* p(2×2)-reconstructed Ge(100) slab (initially adsorbate-free, tilted dimers) with F added at a surface density of 12.5 nm⁻², recoil ejection of GeF from the surface, GeF pushed outward along the surface normal as a whole, 2 Ge-Ge and 2 Ge-F bonds to the substrate, Ge 1.73 Å under the highest atom, 1.28 nm² surface cell, 0 K: r²SCAN molecular dynamics (remark: not checked against measurements) estimated outward kinetic energy of the ejected GeF after a recoil of 5.754 eV 0.31 eV, estimated outward kinetic energy of the ejected GeF after a recoil of 7.506 eV 2.08 eV